Within LDA, a sheet of 3R-molybdenum disulfide (space group #160) (N = 3 layers) is found to have a hole mass (harmonic mean over directions) of 0.811 m_e. Within GGA-PBEsol, Sn2SiGeO8 (space group P1) (remark: doubtful) is found to have a hole mass (harmonic mean over directions) of 5.176 m_e. HfGeZrTiO8 (space group #3) was studied in PBEsol+U (remark: doubtful), where its hole mass (harmonic mean over directions) equals 2.597 m_e. MgCd2Zn3O6 (space group R3) was studied in PW91, where its hole mass (harmonic mean over directions) equals 0.461 m_e. Within rev-vdW-DF2, a sheet of ordered W0.5Mo0.5Se2 (space group #51) (layer number N = 1) is found to have a hole mass (harmonic mean over directions) of 0.552 m_e. Within PBE+D3(BJ), SbAsNb2O8 (space group #6) is found to have a hole mass (harmonic mean over directions) of 1.829 m_e. Within GGA-PBEsol, ordered LiI0.75Cl0.25 (space group #221) (remark: doubtful) is found to have a hole mass (harmonic mean over directions) of 0.873 m_e. Within GGA-PBEsol, Ba2PbAs2 (space group #36) (remark: doubtful: the gap is so narrow that the bands may be inverted) is found to have a hole mass (harmonic mean over directions) of 0.248 m_e.